{"compound": "hexagonal NaCo₃Se₃", "space_group": "P6₃/m, #176", "method": "r2SCAN", "calculated band gap [eV]": 0.26}